First-principles data

Calculations on an H atom (neighbours Zn at 1.62 Å (which has 3 O), Zn at 1.69 Å (3 O); nearest O at 2.41 and 2.56 Å) at an O vacancy holding one H (charge -1; as H on metal; the missing O was bonded to 1 Ga and 2 Zn; nearest metals Ga at 1.5 Å, Zn at 1.7 Å, Zn at 1.8 Å, Zn at 2.7 Å and Ga at 3.3 Å) in amorphous In-Ga-Zn oxide (In:Ga:Zn = 1:3:6) with LAK on r2SCAN geometries (remark: such values missed their lab check, which had only other elements; a learned potential made the glass; metals trap two of the electrons, and in HSE06 such forms are almost never as stable as charge +1) yield a ²H quadrupole coupling constant C_Q of 0.078 MHz and a η (EFG) of 0.28.

With LDA, we obtain for CaTiO3 perovskite (1 Al replacing Ti, 1 H interstitial, 8-f.u. cell) (space group P1, fully optimized lattice, most stable atomic arrangement found) (remark: not checked against measurements) a calculated band gap of 2.5 eV.